First-principles data

Ga4AlP2N3 [Cm, monoclinic] was studied in DFT (r2SCAN) (remark: doubtful: it includes the strain energy of another functional's geometry), where its energy of mixing from Ga4AlP5 and Ga4AlN5 in the Imm2 structure equals 222.3 meV/atom.